DFT results

When NH2-covered Al/Ru-terminated RuAl(110) (1.01 nm² cell) is calculated with RPBE//rev-vdW-DF2 (remark: not checked against measurements; lies above a mixture of thinner and denser layers in rev-vdW-DF2), the mean formation energy per adsorbate (12.8 per nm², against NH3(g) and H2(g)) is 0.47 eV.

When CH3O adlayer on Al-terminated Ni2Al3(10-11) (1.21 nm² cell) is calculated with RPBE//rev-vdW-DF2 (remark: not checked against measurements), the mean formation energy per adsorbate (0.8 per nm², against CH4(g), H2O(g) and H2(g)) is -0.22 eV, the mean formation energy per adsorbate (2.5 per nm², against CH4(g), H2O(g) and H2(g)) is -0.03 eV, the mean formation energy per adsorbate (4.1 per nm², against CH4(g), H2O(g) and H2(g)) is 0.05 eV and the mean formation energy per adsorbate (5.8 per nm², against CH4(g), H2O(g) and H2(g)) is 0.16 eV.

We ran optB88-vdW//rev-vdW-DF2 on OH adlayer on the Rh(100) surface (1.16 nm² cell) and found that its mean formation energy per adsorbate (0.9 per nm², against H2O(g) and H2(g)) is -0.36 eV, its mean formation energy per adsorbate (3.4 per nm², against H2O(g) and H2(g)) is -0.59 eV, its mean formation energy per adsorbate (6.9 per nm², against H2O(g) and H2(g)) is -0.58 eV, its mean formation energy per adsorbate (10.3 per nm², against H2O(g) and H2(g)) is -0.36 eV, its mean formation energy per adsorbate (12.0 per nm², against H2O(g) and H2(g)) is -0.28 eV and its mean formation energy per adsorbate (13.8 per nm², against H2O(g) and H2(g)) is -0.22 eV.